Simulation summary

compound & space group & method & formation energy [eV/atom] \\
\hline
TiZr3Ba4O12 & #123 & r²SCAN & -3.5 \\